First-principles data

Compound & Symmetry & Case & Functional & Remark & Surface energy per unit area [J m-2] \\
\hline
Al3 Co1 Ni3(100) slab & Imm2 & 4.0-Å-thick slab & r2SCAN+rVV10 & doubtful: it includes the strain energy of another functional's geometry & 2.32 \\